Task: estimate the an estimate of the branch point (r²SCAN+rVV10) result for X2-Sc2SiO5 (remark: by a rule for s and p bands).
Answer: height of the branch point above the valence-band top 2.26 eV